| Compound | Case | Method | Remark | Adsorption energy (negative if bound) [eV] |
|---|---|---|---|---|
| SO2 adsorbed on bare Si(100), with buckled dimers (p(2×2)) | coverage 0.85 per nm², intact | rev-vdW-DF2//r2SCAN+rVV10 | the same calculation in r2SCAN+rVV10 missed its lab check | -2.60 |
| CdMe2 adsorbed on α-cristobalite SiO2(101) with 4.9 single silanols per nm² | non-dissociative adsorption, θ = 0.61 nm⁻² | r2SCAN+rVV10 | this method missed its lab check | -0.60 |
| CF2 on amorphous Al2O3 bearing 7.2 nm⁻² F | non-dissociative adsorption, θ = 0.90 nm⁻² | ωB97M-V//r2SCAN+rVV10 | not checked against measurements; one small patch, and a learned potential made the glass; the surface is metastable, as it has a lower form; at best metastable, as a reacted form is lower in r2SCAN+rVV10 | -1.00 |